Calculated properties

Q: What does optB88-vdW//rev-vdW-DF2 give for the loss of one H atom from adsorbed SiH2 to the Ru(10-15) surface, leaving SiH* and H* (remark: not checked against measurements)?
A: The surface reaction energy ΔE, each adsorbate in its own cell is -0.93 eV.

Q: What does ωB97M-V//r2SCAN+rVV10 give for the reaction [C7H17NO2Si]H* + Hf(NMe2)4 → [C7H17NO2Si]Hf(NMe2)3* + HNMe2 (Hf(NMe2)4 = tetrakis(dimethylamido)hafnium) at a full inhibitor layer of (3-aminopropyl)triethoxysilane (bound by APTES + H* → SiC7H18NO2* + C2H6O; 1.4 per nm²) on OH-terminated amorphous SiO2 (4.1 OH nm⁻²) (1.45 nm² of surface per supercell) (remark: not checked against measurements; one patch of a glass that a learned potential made; the slab has a lower form)?
A: The adsorbed-product state energy with respect to the isolated reactants is -1.17 eV and the net reaction energy with reactants and products at infinite separation is -0.32 eV.